crystal	system	method	remark	result
HF/m-HfO2(-111) at a coverage of 10.7 HF per nm², starting from the clean surface	reaction HF(g) → HF(surface, split or whole), surface area of 1.31 nm² per cell	rev-vdW-DF2//r2SCAN+rVV10	not checked against measurements; a rebuilt layer, which a real surface needn't reach	ΔEr averaged over coverage from 0 to this value -1.33 eV; coverage-averaged reaction energy, 6.9 nm⁻² → this coverage -0.76 eV
amorphous In3GaZn2O8 capped with amorphous HfO2	Zn atom (bonded to 3 O at 1.84 to 2.07 Å and 1 N at 1.92 Å; bonded to the added N; 1.9 Å into the amorphous In3GaZn2O8 from the interface) at N on O's site with added H (charge +3; spin moment 1 μB; 1.8 Å into the amorphous In3GaZn2O8 from the interface) in a stack	DFT-HSE06	one small model of the interface; includes a wider rearrangement of the stack; atoms move off their sites; a lower structure may be missing	q_IAO(Zn) in the ground state 1.51 e
the aqueous equilibrium [CuF2(H2O)4] ⇌ [CuF2(OH)(H2O)2]⁻ + H2O + H⁺	-	PBE0-D3(BJ)/SMD//B3LYP-D4 with 12 explicit outer waters	the same calculation in ωB97M-V/SMD missed its lab check; the method's mean absolute error on like measurements is 2.2 log units; a structure keeps a stray imaginary mode	−log₁₀ Ka (T = 25 °C) 5.2
clean TiN(100)	reaction triazole → C2H2N3* + H* (by N-H scission, on the surface's metal atoms; triazole = 1,2,4-triazole), A = 1.16 nm² per cell	r2SCAN+rVV10	-	N–H separation at the saddle point for the bond that breaks 1.36 Å; lower bound on ν_imag of the transition state 1193 cm^-1
clean (111) surface of copper	1,2,4-triazole adsorbed, A = 0.88 nm² per cell	transition-state theory on r2SCAN+rVV10	-	molecular desorption activation energy from the local Arrhenius slope at 250 °C 0.85 eV; lg(A/s⁻¹) for desorption of the undissociated molecule, T = 250 °C 16.5; log10 of the rate coefficient for molecular desorption in s⁻¹ at 150 °C 6.3; log10 of the rate coefficient for molecular desorption in s⁻¹ at 250 °C 8.3; log10 of the rate coefficient for molecular desorption in s⁻¹ at 350 °C 9.6; log10 of the rate coefficient for molecular desorption in s⁻¹ at 450 °C 10.5
amorphous In-Zn oxide (In:Zn = 1:5)	O atom (bonded to 4 Zn at 1.87 to 1.98 Å), defect-free, quenched sample 1	r2SCAN with semicore states	such values missed their lab check; a learned potential made the glass; the sign means little, as η is near 1	¹⁷O NMR quadrupolar coupling parameter C_Q -1.38 MHz
atomic F adsorbed on α-cristobalite SiO2(101) with 4.9 NH2 per nm²	coverage 0.61 per nm², reacted: HF (with H from the surface, unbound)	r2SCAN+rVV10	not checked against measurements; the surface is metastable, as it has a lower form; other products may be lower	ΔE_ads, reactive, from the gas phase (exothermic < 0) -1.82 eV
ZnF2(110) with one added ZnF2 unit	reaction ZnCl* + F* + SiCl4(g) → ZnCl2* + SiFCl3(g) at the added Zn atom (originally bonded to 5 F), surface area of 1.65 nm² per cell	HSE06-D3(BJ)//r2SCAN+rVV10	not checked against measurements	reaction energy of the ligand uptake step -0.88 eV
otherwise clean Si(001)-2×1, with one Sb atom just under the site	reaction Cl* + H* → HCl(g) (recombinative desorption) at the two atoms of one dimer (Si-Cl and Si-H), 2.36 nm² cell	rev-vdW-DF2//r2SCAN+rVV10	r2SCAN+rVV10 missed its lab check on barriers; a lower path may exist; no saddle was found	activation barrier 2.63 eV
the aqueous reaction H2O2 + GeH(OH)2(GeH3) → H2O + Ge(OH)3(GeH3)	undissociated molecules at 1 mol/L in pure water, no explicit solvent	ωB97M-V/C-PCM//B3LYP-D4	checked against only a few measurements	Gibbs free energy change for the reaction at 25 °C -377.8 kJ/mol
the sublimation WSF4(s) → WSF4(g)	chain structure, space group Pca21, 8 formula units per primitive cell	rev-vdW-DF2	this method missed its lab check on differences between like compounds	change in zero-point vibrational energy (ZPVE) upon sublimation -2.1 kJ/mol
amorphous Si3N4 with 4.3 NH2 and 4.3 NH per nm²	reaction Mo(PhEt)2 → Mo(PhEt)* + PhEt (Mo(PhEt)2 = bis(ethylbenzene)molybdenum) at a full inhibitor layer of butanal (bound by butanal → C4H8O*; 0.9 per nm²), 1.16 nm² cell	optB88-vdW//r2SCAN+rVV10	not checked against measurements; crowded by its periodic images; from a constrained structure, not a true saddle; its edge-sharing tetrahedra may be unusually reactive; one patch of a glass that a learned potential made; the slab has a lower form	reaction barrier from the adsorbed state 1.41 eV